| crystal | symmetry | theory | remark | formation energy [eV atom⁻¹] |
|---|---|---|---|---|
| Al4 Pt1 Ru3 | Pmmm | optB86b-vdW | doubtful: it includes the strain energy of another functional's geometry | -0.79 |
| Co2 Hf1 Si2 | I4/mmm | hybrid DFT (HSE06) | - | -0.62 |
| NaZnSeH | R-3m | DFT (PBEsol) | - | -0.57 |
| Mg1 O3 V1 | Cmcm | SCAN+rVV10 | doubtful: it includes the strain energy of another functional's geometry | -2.90 |